First-principles data

Lu3SnC [Pm-3m, cubic] by r²SCAN → elastic constant (C11) 214 GPa, elastic constant (C12) 38.5 GPa, elastic constant (C44) 71.3 GPa
Ni5O4(AsO4)2 [C2, monoclinic] by r2SCAN+U → elastic constant (C11) 190 GPa, elastic constant (C12) 71.4 GPa, elastic constant (C13) 55.1 GPa, elastic constant (C22) 232 GPa, elastic constant (C23) 65.3 GPa, elastic constant (C33) 222 GPa
LaNiZr2N4 [Cmcm, orthorhombic] by r²SCAN → elastic constant (C11) 400 GPa, elastic constant (C12) 126 GPa, elastic constant (C13) 93.4 GPa, elastic constant (C22) 399 GPa, elastic constant (C23) 130 GPa, elastic constant (C33) 351 GPa
Dy3CuGeSe7 [P63] by r²SCAN → elastic constant (C11) 110 GPa, elastic constant (C12) 38.4 GPa, elastic constant (C13) 46.1 GPa, elastic constant (C33) 56.4 GPa, elastic constant (C44) 32.4 GPa
B4C [Cm, monoclinic] by r²SCAN → elastic constant (C11) 522 GPa, elastic constant (C12) 96.9 GPa, elastic constant (C13) 92.2 GPa, elastic constant (C22) 569 GPa, elastic constant (C23) 88.3 GPa, elastic constant (C33) 576 GPa
AgCuZnSiTe4 [I-4, tetragonal] by r2SCAN+rVV10 → elastic constant (C11) 73.2 GPa, elastic constant (C12) 45.2 GPa, elastic constant (C13) 46.1 GPa, elastic constant (C33) 73.1 GPa, elastic constant (C44) 29.1 GPa, elastic constant (C66) 28.2 GPa
Ti2VC2 [C2/m, monoclinic] by r²SCAN → elastic constant (C11) 404 GPa, elastic constant (C12) 85.2 GPa, elastic constant (C13) 101 GPa, elastic constant (C22) 428 GPa, elastic constant (C23) 103 GPa, elastic constant (C33) 366 GPa
La4C2F5 [Immm] by r²SCAN → elastic constant (C44) 19.3 GPa, elastic constant (C55) 38.7 GPa, elastic constant (C66) 37.4 GPa